Simulation summary

Formula & Symmetry & Functional & Remark & Mixing energy relative to SrTiO$_{3}$ and CaTiO$_{3}$ in the I4/mcm structure [meV per atom] \\
\hline
tetragonal Ti$_{2}$CaSrO$_{6}$ & I$\bar{4}$2m & r²SCAN & doubtful: the cell and its end members may not have kept one structure & 7.898 \\